formula & symmetry & system & theory & remark & result \\
\hline
MoW₂Si₆ & C2/m & (100) surface, 11.8-Å-thick slab & DFT (PBEsol) & - & density of states within about 0.2 eV of the Fermi level 0.355 states/eV per atom \\
CeCu2SiGe & I4mm & - & PBE+D3 & doubtful & density of states within about 0.2 eV of the Fermi level 1.060 states/eV per atom; spin polarisation near the Fermi level 49.22 % \\
MnCrAs₂ & - & (010)-oriented slab, ~12 Å thick, indexed on the ordered crystal's axes, outermost Cr replaced by Mo & r2SCAN meta-GGA & - & density of states within about 0.2 eV of the Fermi level 0.597 states/eV per atom; spin polarisation near the Fermi level -17.61 %; largest spin moment on one atom 2.678 μB \\
MoTa & - & (100)-oriented slab, thickness of about 10 Å, with substitution of the outermost Ta by Ti & LDA (VWN) & - & density of states within about 0.2 eV of the Fermi level 1.252 states/eV per atom \\
W & - & (111)-oriented slab, with a thickness of about 7 Å & DFT (PBE) & - & density of states within about 0.2 eV of the Fermi level 0.949 states/eV per atom \\
PdRu3 & Pm-3m & (111) surface, 4.4 Å film & r2SCAN+rVV10 & doubtful & density of states within about 0.2 eV of the Fermi level 1.470 states/eV per atom \\
IrLaP & I4₁md & - & DFT (PBE) & - & density of states within about 0.2 eV of the Fermi level 0.591 states/eV per atom \\
Ga₂PSb & R3̄m & (112̄0) surface, 3.7-Å-thick slab & optB88-vdW & - & density of states within about 0.2 eV of the Fermi level 0.454 states/eV per atom \\
hcp Ru & P63/mmc & (10-10) surface, 9.3 Å film & r2SCAN meta-GGA & - & density of states within about 0.2 eV of the Fermi level 1.250 states/eV per atom \\
PtRuRe₂Si₂ & Pmn2₁ & (100) surface, 7.9-Å-thick slab & RPBE & - & density of states within about 0.2 eV of the Fermi level 0.701 states/eV per atom \\
NiCoFe & P3m1 & (112̄0) surface, 3.7-Å-thick slab & DFT (PBEsol) & - & density of states within about 0.2 eV of the Fermi level 1.297 states/eV per atom; spin polarisation near the Fermi level -73.34 %; largest spin moment on one atom 2.855 μB \\
hcp Cd & - & (0001) surface, 22.6-Å-thick slab & DFT (PBEsol) & - & density of states within about 0.2 eV of the Fermi level 0.213 states/eV per atom \\
Mo₂Ti & Fmmm & (010) surface, 11.4-Å-thick slab & DFT (PBE) & - & density of states within about 0.2 eV of the Fermi level 1.082 states/eV per atom \\
Mo₂WC₃ & P6̄m2 & - & DFT-LDA & - & density of states within about 0.2 eV of the Fermi level 0.190 states/eV per atom \\
PtCu4 & Immm & (001) surface, 6.6 Å film & r2SCAN meta-GGA & - & density of states within about 0.2 eV of the Fermi level 0.427 states/eV per atom \\
AlNi & R3̄m & (112̄0) surface, 8.2-Å-thick slab & DFT-LDA & - & density of states within about 0.2 eV of the Fermi level 0.590 states/eV per atom \\
rock-salt HfC & - & (110) surface, 6.6-Å-thick slab & DFT (PBE) & - & density of states within about 0.2 eV of the Fermi level 0.240 states/eV per atom \\
PtNiSi2 & P4mm & - & r2SCAN meta-GGA & - & density of states within about 0.2 eV of the Fermi level 0.245 states/eV per atom; mean Fermi velocity 5.873 10⁵ m/s \\
SnAuLu & F4̄3m & (110) surface, 11.6-Å-thick slab & r2SCAN+D3(BJ) & - & density of states within about 0.2 eV of the Fermi level 0.358 states/eV per atom \\
Nb₂TiZrN₄ & C2/m & (010) surface, 7.8-Å-thick slab & rev-vdW-DF2 & - & density of states within about 0.2 eV of the Fermi level 0.583 states/eV per atom \\
AuAg3 & - & (0001) film, about 7 Å thick, with Pt for the outermost Ag & DFT (PBEsol) & doubtful & density of states within about 0.2 eV of the Fermi level 0.802 states/eV per atom \\
BiGaFeMn & Pmn2₁ & (100) surface, 8.2-Å-thick slab & DFT (PBE) & - & density of states within about 0.2 eV of the Fermi level 0.651 states/eV per atom; spin polarisation near the Fermi level -12.07 %; largest spin moment on one atom 3.290 μB \\
NiFeB₂ & Pmn2₁ & - & DFT-LDA & doubtful & density of states within about 0.2 eV of the Fermi level 0.365 states/eV per atom \\
δ′-Ti₂N & I4₁/amd & (001) surface, 8.8-Å-thick slab & DFT (PBE) & - & density of states within about 0.2 eV of the Fermi level 0.551 states/eV per atom \\
Ni₂GeSi & - & (100)-oriented slab, with a thickness of about 9 Å & DFT (PBEsol) & - & density of states within about 0.2 eV of the Fermi level 0.376 states/eV per atom \\
W₂NbS₃Se₃ & Cm & - & DFT-LDA & - & density of states within about 0.2 eV of the Fermi level 0.345 states/eV per atom \\
CoTiSi & Pnma & (010) surface, 3.7-Å-thick slab & DFT (PBE) & - & density of states within about 0.2 eV of the Fermi level 0.886 states/eV per atom \\
RhThSi₃ & I4mm & (100) surface, 6.4-Å-thick slab & r2SCAN meta-GGA & - & density of states within about 0.2 eV of the Fermi level 0.486 states/eV per atom \\
Al₂Ni₉Ge & P3̄m1 & (0001) surface, 12.2-Å-thick slab & r2SCAN meta-GGA & - & density of states within about 0.2 eV of the Fermi level 0.710 states/eV per atom; spin polarisation near the Fermi level -52.39 %; largest spin moment on one atom 0.373 μB \\
Ag₂Y & I4/mmm & (100) surface, 3.6-Å-thick slab & DFT-LDA & - & density of states within about 0.2 eV of the Fermi level 0.879 states/eV per atom \\
SnPd₂Li & - & (110)-oriented slab, thickness of about 9 Å, with substitution of the outermost Sn by Hf & DFT (PBE) & doubtful & density of states within about 0.2 eV of the Fermi level 0.484 states/eV per atom \\
Co2NiSi6 & I4/mmm & (101) surface, 3.7 Å film & DFT (PBE) & - & density of states within about 0.2 eV of the Fermi level 0.477 states/eV per atom \\